First-principles data

ωB97M-V/SMD//B3LYP-D4 gives the aqueous cleavage of the Si-O bond of SiH-O at a corner of the cage Si4O6, whose other corners bear H (a cluster model of hydrogen silsesquioxane) by water (helped by H3PO4) (3 further explicit waters, etchant at 1 mol/L, associative path) (remark: this method missed its lab check; a lower path may exist) a Gibbs energy barrier at 25 °C (largest rise from the reactants or any minimum reached first) of 55.3 kJ/mol, a log10 of the Eyring rate per bond in s⁻¹ (25 °C, 1 mol/L of etchant) of 3.1 and a log10 of the second-order Eyring rate constant per bond in L mol⁻¹ s⁻¹ (25 °C, dilute limit) of 3.1. PBEsol on r2SCAN geometries gives interstitial Ru in amorphous La<sub>2</sub>O<sub>3</sub> (charge +4, Fermi level at mid-gap, mean over cells' lowest sites) (remark: not checked against measurements; a learned potential made the glass; the glass settled further in some cells) a solution energy (against bulk Ru) of 2.68 eV and a solution energy (against a free Ru atom) of -5.09 eV. r2SCAN meta-GGA predicts that an O atom (bonded to 1 In and 3 Zn; 3.47 Å from the defect) at an O vacancy holding two H (charge +2; as one H on metal and a hydroxyl; the missing O was bonded to 2 In and 1 Ga; nearest metals Ga at 1.7 Å, In at 2.1 Å, Zn at 3.2 Å, In at 3.3 Å and Zn at 3.4 Å) in amorphous multicomponent oxide with In, Ga and Zn cations in a mole ratio of 5:1:6 (remark: not checked against measurements; a learned potential made the glass; without the cell's charged background, about 0.2 eV higher per unit of positive charge; with the core hole its sign may differ) has an initial-state O 1s binding-energy shift (relative to its element's mean in the defect-free film) of -0.23 eV and an initial-state O 1s binding-energy shift (relative to the same atom without the defect) of 0.08 eV. CCSD(T)//ωB97X-D3(BJ) predicts that the gas-phase dissociative electron attachment e⁻ + SbMe2(iPr) → SbMe(iPr) + CH3⁻ (remark: not checked against measurements) has a thermochemical threshold energy at 0 K of 2.47 eV. RPBE//r2SCAN+rVV10 gives the reaction MoOF4 → MoF4* + O* on bare Pt(111) (1.07 nm² cell) (remark: not checked against measurements; its electronic state is in doubt) a reaction energy (from the separated reactants to the adsorbed products) of 1.66 eV. r2SCAN-D4//ωB97X-D3(BJ) predicts that the dissociative attachment process e + BF<sub>2</sub>(NH<sub>2</sub>) → F + BF(NH<sub>2</sub>)⁻ in the gas phase (remark: not checked against measurements) has a thermochemical threshold energy at 0 K of 6.91 eV. rev-vdW-DF2//r2SCAN+rVV10 gives (dimethylamino)trimethylsilane adsorbed on Cu(100), with half a layer of Cl in fourfold hollows (c(2×2)) (1.01 nm² cell) (remark: not checked against measurements) a molecular adsorption energy (negative if bound) of -0.55 eV. r2SCAN with HSE06 band edges gives interstitial Mn in Si2ON2 (space group Cmc21) (remark: a lower state may be missing; an unsure finite-size correction) a zero phonon line (hole capture at charge +1) of 3.50 eV, a relaxation energy (hole capture at charge +1) of 0.90 eV, a mean phonon energy (hole capture at charge +1) of 73 meV, a classical barrier to nonradiative capture (hole capture at charge +1) of 1.88 eV and an emission width at 300 K (hole capture at charge +1) of 0.64 eV.